Simulation summary

* CuBi4Te7 (P-3m1), Sn substituting for Bi (site 2 of 2), 1 in 12: r2SCAN+D3(BJ) substitutional energy 0.18 eV
* AlB2-type NbB2 (P6/mmm), Au substituting for Nb, 1 in 8: GGA-PBEsol (remark: doubtful: two programs disagree under PBEsol) substitutional energy 5.70 eV